DFT results

DFT-HSE06 gives ordered MgZr0.5Ti0.5O3 in #146 a volumetric mass density of 4.376 g/cm³, a mean nearest-neighbor separation of 1.964 Å, a unit-cell edge length a of 5.168 Å, a lattice parameter c of 13.96 Å, a mean nearest-neighbour (NN) distance of titanium for a coordination number of 3 of 1.882 Å and a mean nearest-neighbour (NN) distance of zirconium for a coordination number of 3 of 2.003 Å.
DFT-PBEsol predicts that the neutral Vac_F defect in LiF2H in #194 (32-atom cell, from the pure elements) has a ΔE_f of 6.49 eV.